Simulation summary

*RhCl(PF3)2 + *Si → *Rh(PF3)2 + *SiCl on Rh(211) by harmonic transition-state theory on r2SCAN+rVV10//rev-vdW-DF2 (remark: the same calculation in rev-vdW-DF2 missed its lab check on barriers; a bond is so stretched that an adsorbate may be little more than its pieces; a lower path, on which other bonds change too, may exist; the barrier may be far too high, as the path may not begin at the reactant's lowest pose; the slab's lower magnetic state isn't used) -> log10 of the forward rate constant in s⁻¹ (200 °C, per site at unit coverages) -6.0, log10 of the forward rate constant in s⁻¹ (300 °C, per site at unit coverages) -2.8, log10 of the forward rate constant in s⁻¹ (400 °C, per site at unit coverages) -0.5
the reaction AlH3(N(CH3)3)* → AlH3* + N(CH3)3* on Al-terminated Al3Ta(110) precovered with 7.2 Cl per nm², 1.4 nm² cell by harmonic transition-state theory on optB88-vdW//rev-vdW-DF2 (remark: the same calculation in rev-vdW-DF2 missed its lab check on clean surfaces' barriers; the surface itself rearranges; an adsorbed state may be short-lived; the layer has a lower arrangement that the search missed; may include a further rebuilding of the surface; may be too fast, as any rise to the separated fragments isn't counted; further bonds break past the saddle) -> log10 of the forward rate constant in s⁻¹ (200 °C) 1.1, log10 of the forward rate constant in s⁻¹ (300 °C) 3.4, log10 of the forward rate constant in s⁻¹ (400 °C) 5.0
reaction TiI4* → TiI3* + I* on Al-terminated γ-TiAl(110) precovered with 3.7 CH3CH(CH2)CH3 per nm², surface cell area 1.37 nm² by harmonic transition-state theory on optB88-vdW//rev-vdW-DF2 (remark: the same calculation in rev-vdW-DF2 missed its lab check on clean surfaces' barriers; the surface itself rearranges; an adsorbed state may be short-lived; the layer rearranges into a higher form than its reference, and a lower one may exist; may include a further rebuilding of the surface; may be too fast, as any rise to the separated fragments isn't counted; DFT didn't follow the whole path) -> log10 of the forward rate constant in s⁻¹ (200 °C) -5.2, log10 of the forward rate constant in s⁻¹ (300 °C) -2.3, log10 of the forward rate constant in s⁻¹ (400 °C) -0.2
the reaction HCOOH* → CHOH* + O* on Ir(111) precovered with 7.8 Cl per nm², 1.03 nm² cell by harmonic transition-state theory on r2SCAN+rVV10//rev-vdW-DF2 (remark: the same calculation in rev-vdW-DF2 missed its lab check on clean surfaces' barriers; the layer rearranges into a higher form than its reference, and a lower one may exist; the search may have missed a lower arrangement of the layer) -> log10 of the forward rate constant in s⁻¹ (200 °C) -6.3, log10 of the forward rate constant in s⁻¹ (300 °C) -3.5, log10 of the forward rate constant in s⁻¹ (400 °C) -1.5, log10 of the backward rate constant in s⁻¹ (300 °C, per site at unit coverages) 4.2, log10 of the reaction probability per collision from the gas (300 °C, if the layer doesn't block it) -16.2
the reaction Cu(Cp)* → Cu* + (Cp)* on Cu(111) by harmonic transition-state theory on optB88-vdW//rev-vdW-DF2 (remark: the same calculation in rev-vdW-DF2 missed its lab check on barriers) -> log10 of the forward rate constant in s⁻¹ (200 °C) 7.3, log10 of the forward rate constant in s⁻¹ (300 °C) 8.2, log10 of the forward rate constant in s⁻¹ (400 °C) 8.8, log10 of the backward rate constant in s⁻¹ (300 °C, per site at unit coverages) 9.8
surface dissociation step CH2NC(CH3)NCH* + * → CHNC(CH3)NCH* + H* on Al/Ru-terminated RuAl(110) by harmonic transition-state theory on RPBE//rev-vdW-DF2 -> log10 of the forward rate constant in s⁻¹ (200 °C) 12.0, log10 of the forward rate constant in s⁻¹ (300 °C) 12.2, log10 of the forward rate constant in s⁻¹ (400 °C) 12.4, log10 of the backward rate constant in s⁻¹ (300 °C, per site at unit coverages) 8.3
CH3NH* dissociation to CH3* + NH* on Ni2Al3(10-11)-Al by harmonic transition-state theory on r2SCAN+rVV10//rev-vdW-DF2 (remark: the same calculation in rev-vdW-DF2 missed its lab check on barriers) -> log10 of the forward rate constant in s⁻¹ (200 °C) -9.8, log10 of the forward rate constant in s⁻¹ (300 °C) -5.6, log10 of the forward rate constant in s⁻¹ (400 °C) -2.7, log10 of the backward rate constant in s⁻¹ (300 °C, per site at unit coverages) -15.0
the reaction SiHCl3* → SiHCl2* + Cl* on Si-terminated Mo3Si(110) precovered with 7.4 Br per nm², 1.35 nm² cell by harmonic transition-state theory on optB88-vdW//rev-vdW-DF2 (remark: the same calculation in rev-vdW-DF2 missed its lab check on clean surfaces' barriers; the barrier may be too high, as the path starts above the reactants' lowest state; the layer rearranges into a higher form than its reference, and a lower one may exist; a lower path may have been missed) -> log10 of the forward rate constant in s⁻¹ (200 °C) -13.2, log10 of the forward rate constant in s⁻¹ (300 °C) -9.0, log10 of the forward rate constant in s⁻¹ (400 °C) -5.9, log10 of the reaction probability per collision from the gas (300 °C, if the layer doesn't block it) -21.5
reaction RhCl(CO)2* → RhCl(CO)* + CO* on Si-terminated MnP-type RhSi(011) (axes b < a < c) precovered with 12.6 H per nm², surface cell area 1.58 nm² by harmonic transition-state theory on r2SCAN+rVV10//rev-vdW-DF2 (remark: the same calculation in rev-vdW-DF2 missed its lab check on clean surfaces' barriers; the layer rearranges into a higher form than its reference, and a lower one may exist; it may split as it lands; the barrier may be too high, as the path starts above the reactants' lowest state; the saddle has no imaginary mode on a rigid slab; may be too fast, as any rise to the separated fragments isn't counted) -> log10 of the forward rate constant in s⁻¹ (200 °C) -3.3, log10 of the forward rate constant in s⁻¹ (300 °C) -0.5, log10 of the forward rate constant in s⁻¹ (400 °C) 1.4
reaction Mo(PhEt)* → Mo(cyclo[C(CHCH3)CHCHCHCHCH])* + H* on Mo(321), PhEt: ethylbenzene by harmonic transition-state theory on r2SCAN+rVV10//rev-vdW-DF2 (remark: the same calculation in rev-vdW-DF2 missed its lab check on barriers; an adsorbate's ring lies on the surface, and has nearly left its metal; the barrier may be too low, as DFT didn't follow the whole path) -> log10 of the forward rate constant in s⁻¹ (200 °C) 9.1, log10 of the forward rate constant in s⁻¹ (300 °C) 9.8, log10 of the forward rate constant in s⁻¹ (400 °C) 10.4
the reaction cyclo[C(C(CH)(CH3))CHCHC(CH3)(O)CHCH]* + O* → cyclo[C(C(CH)(CH3))CCHC(CH3)(O)CHCH]* + OH* on Ru(10-11) by harmonic transition-state theory on rev-vdW-DF2 (remark: this method missed its lab check on barriers) -> log10 of the forward rate constant in s⁻¹ (200 °C, per site at unit coverages) -2.8, log10 of the forward rate constant in s⁻¹ (300 °C, per site at unit coverages) 0.1, log10 of the forward rate constant in s⁻¹ (400 °C, per site at unit coverages) 2.1
reaction SiHCl3* → SiCl3* + H* on Si-terminated IrSi(011) (axes b < a < c) precovered with 3.8 PF3 per nm², surface cell area 1.57 nm² by harmonic transition-state theory on optB88-vdW//rev-vdW-DF2 (remark: the same calculation in rev-vdW-DF2 missed its lab check on clean surfaces' barriers; may be too fast, as any rise to the separated fragments isn't counted) -> log10 of the forward rate constant in s⁻¹ (200 °C) 7.3, log10 of the forward rate constant in s⁻¹ (300 °C) 8.0, log10 of the forward rate constant in s⁻¹ (400 °C) 8.4, log10 of the reaction probability per collision from the gas (300 °C, if the layer doesn't block it) -4.0